Simulation summary

vdW-DF-cx gives Ge2SnCl7F (Cm) a formation energy referenced to the C2/m phases of Ge2SnF8 and Ge2SnCl8 of 11.03 meV atom⁻¹.
r²SCAN+rVV10 gives monoclinic ClF7Ge2Sn (Cm) a formation energy referenced to the C2/m phases of Ge2SnF8 and Ge2SnCl8 of 20.56 meV atom⁻¹.
rev-vdW-DF2 gives monoclinic Cl4F4Ge2Sn (C2/m) a formation energy referenced to the C2/m phases of Ge2SnF8 and Ge2SnCl8 of 10.54 meV atom⁻¹.